formula & space group & case & method & result \\
\hline
In3Si6N11 & P4bm & - & PBEsol & mean atomic volume 11.6 Å^3/atom \\
ScGaAl$_2$O$_6$ & No. 146 & +0.5% uniaxial deformation along [0001] & PBEsol & electron effective mass 0.46 m₀ \\
SnSiP2 & P3m1 & - & PBE & theoretical minimum direct band gap 1.321 eV \\
Sn$_3$Ge$_3$N$_8$ & No. 166 & - & PBE & Debye characteristic temperature from elastic data 608.9 K \\
Ti$_3$MoSi$_2$C$_6$ & No. 5 & -1% (001) biaxial strain & SevenNet-0 (machine-learned potential) & mean atomic volume 12.0 Å^3/atom \\
BN & F-43m & +1.5% biaxial strain in the (111) plane & PBEsol & E(ε) − E(0) 8.298 meV per atom; ⟨σ$_∥$⟩ (tension positive) 14.86 GPa \\
K4MgMn3F12 & Im-3m & - & PBE+U & heat of formation -3.17 eV per atom \\
Co2PdNi2 & R-3m & at 20 GPa & PBEsol & mean atomic volume 10.6 Å^3/atom \\